{"formula": "Sc6IrO12 (scandium iridium oxide)", "sg": "R-3", "case": "(0001) surface", "xc": "r²SCAN", "surface energy γ [J/m²]": 0.92}